NbNaO₃ [Amm2], -3% [010] uniaxial strain by GGA-PBE → strain energy 6.916 meV per atom, tension-positive uniaxial stress -5.754 GPa